Q: What does GGA-PBEsol give for GeSiC2 (P6_3mc, hexagonal)?
A: The calculated band gap is 1.75 eV.

Task: estimate the LDA result for In3Se2S (Cm, monoclinic) (+2% biaxial strain in the (100) plane).
Answer: atomic volume 27.9 Å³/atom

Q: What does LDA give for wurtzite aluminium nitride (P6_3mc, hexagonal)?
A: The Poisson's ratio (Voigt–Reuss–Hill average) is 0.255, the empirically predicted hardness H_V is 18.69 GPa, the longitudinal acoustic velocity (polycrystalline average) is 10.65 km s⁻¹, the speed of sound (shear waves, polycrystal) is 6.112 km s⁻¹ and the Debye temperature derived from elastic moduli is 929.8 K.
As measured, it has a Poisson's ratio of 0.25 (hexagonal, ceramic), a Vickers hardness of 1200 kgf/mm², or 11.77 GPa (hexagonal), a longitudinal speed of sound of 10127 m/s (wurtzite), a transverse speed of sound of 6333 m/s (wurtzite) and a Debye temperature of 950 K (hexagonal, from elastic constants, from polycrystalline elastic constants).

Q: What does PET-OMat-S (machine-learned potential) give for TiWN (P3m1, trigonal)?
A: The lowest ω_opt(Γ) (< 0 if imaginary) is 145.9 1/cm.

Task: estimate the GGA-PBE result for CuAu-ordered InGaSb2.
Answer: atomic volume 33.2 Å³/atom

Task: estimate the WC result for BST 50/50 (BaSrTi2O6) (Amm2, orthorhombic).
Answer: formation energy -3.37 eV/atom

Task: estimate the PBE+D3(BJ) result for Hf3ZrSe8 (C2/m, monoclinic) (+1% biaxial strain in the (100) plane).
Answer: atomic volume 24.6 Å³/atom

Q: What does GGA-PBE give for a 2D form of WMoSe4 (+2% biaxial strain in its plane)?
A: The conduction band minimum below the vacuum level is 4.03 eV.